DFT (PBEsol) predicts that a Sn-for-Si substitution (Sn_Si) in hexagonal N₃SiTi₄ (space group #194) (dopant: Sn, 25%) has a density of states within about 0.4 eV of the Fermi level of 0.461 states/eV per atom.

hybrid DFT (HSE06) predicts that a neutral Y-on-In antisite defect (Y_In) in tetragonal In₂OY₄ (space group #139) (relative to the pure elements, supercell of 35 atoms) (remark: doubtful: it includes the strain energy of another functional's geometry) has a formation energy of 3.69 eV.

hybrid DFT (HSE06) predicts that the (10-10) surface of SrNiCu2 (space group R-3m) (3.6 Å film) has a work function of 3.93 eV.

When IrS2 (Pnma) is measured, the formation enthalpy is -33 kcal/mol (298 K). optB88-vdW gives pyrite-type IrS₂ (remark: doubtful: it includes the strain energy of another functional's geometry) a formation energy of -0.47 eV per atom.

LDA+SOC predicts that an Al-for-Mn substitution (Al_Mn) in full-Heusler Co₂GeMn (dopant: Al, 25%) has a density of states within about 0.4 eV of the Fermi level of 0.528 states/eV per atom, a net spin moment of the cell of 16.04 μB, a largest spin moment on one atom of 2.934 μB and a largest orbital moment on one atom, in size of 0.028 μB.

r2SCAN+rVV10 predicts that Fe on a lattice site (Fe_Ru) in hcp Ru (1 out of 36) has a density of states within about 0.4 eV of the Fermi level of 0.759 states/eV per atom, a spin polarisation near the Fermi level of -0.26 %, a net spin moment of the cell of 1.939 μB and a largest spin moment on one atom of 2.819 μB.

DFT (r2SCAN) gives tetragonal Al₄CrRu₅ (space group #123) a density of states within about 0.2 eV of the Fermi level of 0.678 states/eV per atom, a spin polarisation near the Fermi level of 19.14 % and a largest spin moment on one atom of 1.911 μB.

MS0 gives a (11-20)-oriented rhombohedral BaBrPSr surface (space group #160) (film 9.0 angstroms in thickness) (remark: doubtful: it includes the strain energy of another functional's geometry) a surface energy of 0.63 J/m².